compound; space group; case; functional; remark; result
AgPt; #221; -; PBEsol; -; "electronic DOS in a window of about ±0.2 eV centered on the Fermi energy 1.216 states/eV per atom; ⟨vF⟩ 3.216 10⁵ m/s"
Al4NP2Sb; P3m1; -; r2SCAN+rVV10; -; electronic DOS in a window of about ±0.2 eV centered on the Fermi energy 0.085 states/eV per atom
Ba3O; #67; -; HSE06; -; "electronic DOS in a window of about ±0.2 eV centered on the Fermi energy 0.880 states/eV per atom; shear modulus (VRH average) 5.22 GPa; isotropic Young's modulus in the Voigt–Reuss–Hill (VRH) scheme 13.18 GPa; Poisson's ratio from the Hill-averaged bulk and shear moduli 0.261; polycrystalline longitudinal sound velocity 2.260 km s⁻¹; vt (polycrystal) 1.284 km s⁻¹"
Ru2PtPdNi4; Pmm2; -2% biaxial strain in the (010) plane; PBEsol; -; "electronic DOS in a window of about ±0.2 eV centered on the Fermi energy 1.666 states/eV per atom; energy relative to the unstrained structure 10.16 meV/atom; half-trace of the in-plane stress tensor (compression negative) -6.839 GPa"
InPt5Ge; #123; (001) biaxial strain, ε = -1.5%; r2SCAN+SOC; -; electronic DOS in a window of about ±0.2 eV centered on the Fermi energy 0.400 states/eV per atom
TaBa2O4; #139; -; HSE12s; -; electronic DOS in a window of about ±0.2 eV centered on the Fermi energy 0.252 states/eV per atom
YPtMn; Pmma; -; LDA; not the ground state; "electronic DOS in a window of about ±0.2 eV centered on the Fermi energy 1.025 states/eV per atom; spin polarization ratio near the Fermi energy -32.65 %; largest on-site spin moment 0.965 μ_B"
In2Au4Ca; #139; -; r2SCAN+D3(BJ); -; electronic DOS in a window of about ±0.2 eV centered on the Fermi energy 0.269 states/eV per atom
MgHg2SSe2; #164; in the Cd2MgSSe2 lattice; SCAN+rVV10; -; electronic DOS in a window of about ±0.2 eV centered on the Fermi energy 0.360 states/eV per atom
NbCa2O4; #139; -; r2SCAN; -; electronic DOS in a window of about ±0.2 eV centered on the Fermi energy 0.384 states/eV per atom
Pd2CoZr3Ge3; #38; in the Ti3CoPd2Ge3 lattice; WC; -; electronic DOS in a window of about ±0.2 eV centered on the Fermi energy 0.658 states/eV per atom
ZnRh5Fe4; #123; -; TASK; -; "electronic DOS in a window of about ±0.2 eV centered on the Fermi energy 0.419 states/eV per atom; spin polarization ratio near the Fermi energy -66.93 %; largest on-site spin moment 3.554 μ_B"
Zn6AgHf; #123; -; LDA; -; electronic DOS in a window of about ±0.2 eV centered on the Fermi energy 0.305 states/eV per atom
TiSe; #187; in the ZrSe lattice; MS1; -; "electronic DOS in a window of about ±0.2 eV centered on the Fermi energy 0.230 states/eV per atom; ⟨vF⟩ 2.034 10⁵ m/s"
YSc2Pd3; P4/mmm; at 10 GPa; SCAN; -; electronic DOS in a window of about ±0.2 eV centered on the Fermi energy 0.555 states/eV per atom
TaTiSi3C5; Cm; -2% uniaxial strain along [001]; r2SCAN; -; "electronic DOS in a window of about ±0.2 eV centered on the Fermi energy 0.177 states/eV per atom; energy relative to the unstrained structure 5.425 meV/atom; σ (uniaxial, tension positive) -7.256 GPa"